Calculated properties

monoclinic HfO2 in P21/c, interstitial Mo, charge -1, spin 1/2, about C1 symmetry, nucleus: O with 3 Hf at 2.12 to 2.14 Å and 1 Mo at 2.14 Å, 2.14 Å from the atom with the most spin | PBEsol on HSE06 geometries | isotropic part of the ¹⁷O hyperfine tensor: -4.05 MHz | anisotropic ¹⁷O hyperfine coupling constant b (A∥ = a + 2b): -6.33 MHz | oxygen-17 quadrupole coupling constant (QCC): -1.99 MHz | Voronoi spin population of the atom: 0.050 electrons